Computed values

Cd5Se2Te3 (I-4m2)
functional: HSE
calculated VBM–CBM gap: 1.25 eV
experiment: CdSe0.4Te0.6 (alloy): band gap 1.32 eV (minimum of gap versus composition)

SnSi₅C₂Ge₄ (Cm), +2.4% strain applied along the [100] axis
functional: GFN1-xTB (tight binding)
calculated VBM–CBM gap: 0.00 eV

Al₂AsP (P3m1)
functional: PW91
calculated VBM–CBM gap: 1.72 eV

CdSnBr4 (C2/m), on the lattice of CdSnCl4
functional: HSE06@PBE
calculated VBM–CBM gap: 2.76 eV

cubic diamond (C)
functional: HSE
calculated VBM–CBM gap: 5.31 eV
experiment: band gap 5.6 eV (diamond, 300 K)

Pb₆OTe₅ (C2/m), +1.2% isotropic strain within the (001) plane
functional: GGA-PBE
calculated VBM–CBM gap: 0.59 eV

CoCuSi4 (R-3m), +3% biaxial strain in the (0001) plane
functional: GGA-PBEsol
calculated VBM–CBM gap: 0.00 eV

Zn₂As₂O₇ (C2/m), -2% isotropic strain within the (010) plane
functional: GGA-PBEsol
calculated VBM–CBM gap: 1.95 eV

HgZnSiSe₂S₂ (P4̄)
functional: PBE0
calculated VBM–CBM gap: 2.79 eV

Ag5CuGaSn (Pmm2), +0.75% uniaxial strain along [100]
functional: revPBE+D3(BJ)
calculated VBM–CBM gap: 0.00 eV

ScCu₂InO₄ (C2/m), -4.5% isotropic strain within the (010) plane
functional: PW91
calculated VBM–CBM gap: 1.44 eV

NbWReS₆, free-standing 2D crystal, in-plane uniaxial ε = +1%, ⊥ shortest lattice translation
functional: DFT-LDA
calculated VBM–CBM gap: 1.24 eV